{"formula": "MgGeSbAs", "sg": "I212121, No. 24", "case": "superlattice period 3 + 3", "xc": "SG4", "hole effective mass mh* harmonically averaged over directions [m_e]": 0.090}
{"formula": "EuZnSi", "sg": "P63/mmc, No. 194", "xc": "PBEsol", "mean density of states in a window of roughly ±0.4 eV centred on EF [states/eV per atom]": 2.385, "electron spin polarization in an energy window around EF [%]": 90.85, "max. atomic spin moment ms [Bohr magnetons]": 6.507}
{"formula": "SrYO2Br", "sg": "I4mm", "xc": "r²SCAN", "volume per atom [Å^3/atom]": 21}
{"formula": "Cr2TiTe2Se2", "sg": "P21/m, No. 11", "case": "superlattice period 2 + 2", "xc": "PET-OMat-S (machine-learned potential)", "bulk modulus K [GPa]": 48}